Computed values

With DFT (LDA), we obtain for the (11-20) surface of Al3BiAsSb (space group P3m1) (4.3 Å film) (remark: doubtful: it includes the strain energy of another functional's geometry) an E_surf of 0.54 J/m².
In experiments on GaP (F-43m), the surface energy is 2 J/m² (single crystal, (111) face, indentation bend fracture). With WC, we obtain for the hexagonal gallium phosphide(10-10) surface (d_slab = 10.1 Å) (remark: doubtful: it includes the strain energy of another functional's geometry) an E_surf of 0.74 J/m².
With MACE-MPA-0 (machine-learned potential), we obtain for the As2GaIn2P(010) surface (space group No. 44) (d_slab = 8.3 Å) an E_surf of 0.50 J/m².
With PET-MAD-S 1.6 (machine-learned potential), we obtain for the N2NbV(11-20) surface (space group No. 156) (d_slab = 9.3 Å) an E_surf of 1.63 J/m².
Calculations on the Co3O6PdPt2(010) surface (space group No. 12) (d_slab = 12.7 Å) with DFT-PBEsol yield an E_surf of 1.75 J/m².
With DFT-PBE, we obtain for the Co2HfSi2(100) surface (space group No. 139) (d_slab = 5.5 Å) (remark: doubtful: it includes the strain energy of another functional's geometry) an E_surf of 2.59 J/m².
With PET-OMat-S (machine-learned potential), we obtain for the Ba2Pt3Sb3Sr(10-10) surface (space group No. 155) (d_slab = 4.5 Å) an E_surf of 0.47 J/m².
With DFT-PBEsol, we obtain for the GdZn(110) surface (space group No. 221) (d_slab = 5.0 Å) an E_surf of 1.12 J/m².
Calculations on the (11-20) surface of Cd2NF (space group R-3m) (3.5 Å film) with PET-OMat-S (machine-learned potential) yield an E_surf of 0.68 J/m².
Calculations on the cementite-type PPd3(010) surface (d_slab = 3.7 Å) with DFT-r2SCAN (remark: doubtful: it includes the strain energy of another functional's geometry) yield an E_surf of 1.40 J/m².
Calculations on the Ag3Al4(11-20) surface (space group No. 160) (d_slab = 7.3 Å) with MACE-MPA-0 (machine-learned potential) yield an E_surf of 0.85 J/m².
Calculations on the AlAs6Ga5(010) surface (space group No. 8) (d_slab = 12.2 Å) with DFT-PBE yield an E_surf of 0.56 J/m².